Computed values

[r2SCAN+U] BaMnO2 (space group C2/c): site magnetic moment (max.) = 3.75 Bohr magnetons, μ0M = 0.00 T, magnetic energy difference ΔE = E_other − EFM (lowest-energy other order) = -108 meV per magnetic atom